DFT results

Compound & Space group & Case & Functional & Remark & γ$_{surf}$ [J/m^2] \\
\hline
FeCoNi4 & Pmm2 & (110) surface, 4.0 Å film & PET-OMat-S (machine-learned potential) & - & 2.01 \\
tetragonal Ta$_{5}$Pd & P4/mmm, No. 123 & (110) surface, 9.3 Å film & r²SCAN & - & 2.51 \\
rhombohedral BaIrGa$_{2}$ & R$\bar{3}$m, No. 166 & (11$\bar{2}$0) surface, 8.6 Å film & PET-OMat-S (machine-learned potential) & - & 0.79 \\
tetragonal ScHfTi$_{2}$Sb$_{2}$ & I4mm, No. 107 & (100) surface, 9.9 Å film & GGA-PBEsol & - & 1.74 \\
Ti5Co6Cu & Immm & (001) surface, 18.1 Å film & HSE & doubtful: it includes the strain energy of another functional's geometry & 2.47 \\
tetragonal Sr$_{8}$Ag & I4/mmm, No. 139 & (100) surface, 20.5 Å film & r2SCAN+SOC & doubtful: it includes the strain energy of another functional's geometry & 0.34 \\
tetragonal CoNi$_{2}$Cu & P4/mmm, No. 123 & (110) surface, 3.5 Å film & GGA-PBEsol & - & 2.51 \\
tetragonal NiCu$_{3}$ & I4/mmm, No. 139 & (100) surface, 5.3 Å film & HSE & doubtful: it includes the strain energy of another functional's geometry & 1.65 \\